Simulation summary

formula, symmetry, case, functional, remark, result
(010)-oriented MgTiPt2 surface, No. 59, -, r2SCAN meta-GGA, -, workfunction 4.23 eV
TmAuS2, Pnma, -, r2SCAN meta-GGA, -, modulus of rigidity 19 GPa; Young's modulus 51 GPa
Sr3Ge2Te6, R-3c, -, HSE06 hybrid DFT, -, magnetization M 0.00 μB/atom
Ti2PtB3, No. 164, -, r2SCAN meta-GGA, -, compression modulus 232 GPa
CsCuAl2Hf4N8, No. 164, -, r2SCAN meta-GGA, -, formation energy from the elements -1.45 eV per atom
Nb8O, Fmmm, (311) surface, r2SCAN meta-GGA, -, workfunction 3.77 eV
Y7Cu16O29(BO3), P1, -, HSE06 hybrid DFT, the magnetic order is undecided, maximum local magnetic moment 0.71 Bohr magnetons; net magnetization 0.00 T
(10-14)-oriented lanthanum oxide nitrate surface, No. 155, -, r2SCAN meta-GGA, -, E_vac − E_VBM (semilocal DFT) 5.90 eV; electron affinity (semilocal DFT) 3.76 eV